DFT results

Formula, Case, Method, Remark, Segregation energy from a substitutional site in bulk Mo (negative if bound) (most stable site) [eV]
germanium at the [1-10] tilt Σ3 (111) symmetric coincidence-site-lattice grain boundary in BCC Mo, one solute atom per 0.69 nm², r2SCAN, this method missed its lab check, -0.91